Computed values

With PBEsol, we obtain for the V(S)⁰ defect in Pb6S2SeTe3 (space group C2/m) (36-atom cell) a computed energy of the lowest unoccupied state relative to the highest occupied state of 0.000 eV.
Calculations on the Au(Sn) defect in 4H-SnS2 (1 in 18) with HISS yield a computed energy of the lowest unoccupied state relative to the highest occupied state of 1.403 eV, a total spin magnetic moment of the cell of 1 μB and a highest spin magnetic moment among all atomic sites of 0.283 μB.
With rVV10, we obtain for a neutral Mo-on-W antisite (site 2 of 3) in W3MoS5Te3 (space group P3m1) (36-atom cell) a computed energy of the lowest unoccupied state relative to the highest occupied state of 0.000 eV.
With BEEF-vdW, we obtain for a neutral O interstitial in NaN3 (space group R-3m) (32-atom cell) a computed energy of the lowest unoccupied state relative to the highest occupied state of 1.085 eV.